Q: What does DD-r2SCAN give for a substitutional oxygen atom (O$_{\mathrm{Ge}}$) in Ge (N↑ − N↓ equivalent to 1 μB at q = -1 and 0 μB at q = -2) (remark: it has rearranged away from the named sites)?
A: The configuration coordinate displacement ΔQ for the -1/-2 transition is 2.56 amu^½ Å and the largest atom displacement on changing charge state, -1/-2 is 0.14 Å.

Q: What does PBEsol give for rutile TiO$_{2}$ with 2 Al_Ti and 1 V_O per 8-f.u. cell (most stable configuration found, (001)-oriented film, -1% in-plane biaxial strain, Cm symmetry, axes of the ideal rutile cell, a ≤ b, monodomain, fixed strain, 0 K) (remark: the same calculation in r2SCAN+rVV10 missed its lab check; undoped rutile TiO2 comes out much too soft)?
A: The isotropic average of the static dielectric tensor is 45.0, the out-of-plane static dielectric constant is 74.3, the zero-frequency relative permittivity along a is 30.3, the static dielectric constant along b is 30.3 and the static ε$_{r}$ along c is 74.4.

Q: What does PBEsol give for magnesium incorporated on the carbon sublattice (Mg$_{\mathrm{C}}$) in 4H-SiC (polytype 4H, site C(k), defect charge +4, Mg off-site after relaxation, similar to interstitial + adjacent vacancy) (remark: from a small supercell, whose images affect the defect strongly; rough, as an atom is too loosely held to be harmonic)?
A: The on-site spring constant k$_{min}$ of magnesium in the most compliant direction is 2.1 eV/Å², the on-site force constant of Mg along the intermediate principal axis is 6.5 eV/Å² and the on-site spring constant k$_{max}$ of magnesium in the direction of greatest stiffness is 16.4 eV/Å².

Q: What does r2SCAN ΔSCF on r2SCAN+rVV10 geometries give for a C atom (in C5H15N2Si; bonded to 3 H and N; one of 4 alike) of the adsorbed product of the step N-H* + SiMe2(NMe2)2 → N-SiMe(NMe2)2* + CH4 on NH$_{2}$/NH-terminated β-Si$_{3}$N$_{4}$(0001) with 6.0 NH$_{2}$ nm⁻² and 6.0 NH nm⁻² (adsorption density 0.67 nm⁻²) (remark: not checked against measurements; the product may have lower forms)?
A: The carbon 1s core-level shift (CLS) vs. the C atom with 3 H and one N as nearest neighbours in the free SiMe2(NMe2)2 molecule is -1.17 eV, the initial-state contribution to the C 1s core-level shift relative to C bonded to 3 H and N in gas-phase SiMe2(NMe2)2 is -0.19 eV and the final-state effect on the carbon 1s binding energy shift measured from C with 3 H and one N as bonded neighbours in Me2Si(NMe2)2 vapour is -0.98 eV.

Q: What does a mean-field microkinetic model on rev-vdW-DF2 (worse than guessing on published processes) give for thermal ALD of CuAl2 on Al-terminated θ-CuAl2(001) from Cu(hfac)2, then Al(N(CH3)2)3, then H2 (doses: 10 Pa for 2 s then 100 Pa for 10 s then 100 Pa for 10 s, with 5 s purges, hfac: hexafluoroacetylacetonate) (remark: this model missed its lab check; the precursor already loosens a ligand as it lands; the model has no sink for the precursor's carbon, so any that stays limits growth; saturation is unsure, as dense layers rebuild the surface; no growth of CuAl2, with solid Al2O3 favoured; that may be false, as this functional puts deposition too far uphill)?
A: The net GPC (Al, 100 °C) is 0.00 atoms/nm² and the net GPC (Cu, 100 °C) is 0.00 atoms/nm².

Task: estimate the HSE06 result for neighbouring S vacancies within a single S atomic plane of free-standing monolayer 1T-PtS$_{2}$ (remark: such values missed their lab check).
Answer: donor level (+/0) above E$_{v}$ 0.74 eV, donor ionization energy (+/0) 1.95 eV, Fermi-level position of the +1/0 charge-state transition, with the vacuum level as zero -6.28 eV, acceptor ionization energy (0/-) 2.09 eV, acceptor level (0/-) below E$_{c}$ 0.60 eV and Fermi-level position of the 0/-1 charge-state transition, with the vacuum level as zero -4.92 eV

Task: estimate the ωB97M-V without VV10//ωB97X-D3(BJ) result for gaseous AlMe2(OH) (name: hydroxodimethylaluminium) (remark: not checked against measurements).
Answer: electronic contribution to the mean static polarizability 8.29 Å^3

Task: estimate the HSE06 (relaxed in HSE06) result for an O vacancy in amorphous In-Ga-Zn oxide (In:Ga:Zn = 3:1:1) (168-atom sample no. 5, Fermi level at the conduction band minimum, against ½O2) (remark: a learned potential made the glass; not checked against measurements).
Answer: formation energy at the most stable site in charge state +2 2.20 eV and formation energy at the most stable site in charge state 0 2.39 eV

Task: estimate the HSE06 on r2SCAN geometries result for an O atom (bonded to 1 In and 3 Zn; 3.56 Å from the defect) at an O vacancy holding one H (charge +1; as H on metal; the missing O was bonded to 1 In and 3 Zn; nearest metals In at 1.9 Å, Zn at 2.0 Å, Zn at 2.0 Å, Zn at 2.3 Å and Zn at 3.4 Å) in amorphous In-Zn oxide (In:Zn = 1:3) (remark: such values missed their lab check; a learned potential made the glass; includes a lasting rearrangement of the glass).
Answer: ¹⁷O C_Q 4.38 MHz

Q: What does B2GP-PLYP-D3(BJ)//ωB97X-D3(BJ) give for gaseous Fe(CO)3(SMe2)⁺ (doublet, cation of: tricarbonyl(dimethyl sulfide)iron) (remark: a ground state's spin is unsure)?
A: The quartet-state electronic energy with respect to the doublet state is 0.28 eV.

Task: estimate the r2SCAN with a full core hole result for an O atom (neighbours Zn at 2.00 Å (which has 4 O), In at 2.17 Å (6 O), In at 2.17 Å (5 O), In at 2.20 Å (5 O); 2.75 Å from the defect) at an O vacancy (charge +2; the missing O was bonded to 3 In and 1 Zn; nearest metals In at 2.3 Å, In at 2.3 Å, Zn at 2.6 Å, In at 2.6 Å and In at 3.7 Å) in non-crystalline In–Ga–Zn oxide with [In]:[Ga]:[Zn] = 5:1:3 (remark: such values missed their lab check; a learned potential made the glass).
Answer: O K-edge onset energy relative to that of the same atom in the defect-free cell -0.49 eV and change in oxygen K-edge X-ray absorption centroid energy from that of the same atom without the defect -0.01 eV

Q: What does r2SCAN give for an interstitial hydrogen atom (H$_{\mathrm{i}}$) in Nb$_{2}$N (space group P$\bar{3}$1m) (lowest-energy site, H coordinated by 6 Nb and 2 N)?
A: The closest H-Nb contact is 2.19 Å, the closest H-N contact is 2.53 Å and the distance from H to the nearest ideal Nb lattice site is 2.18 Å.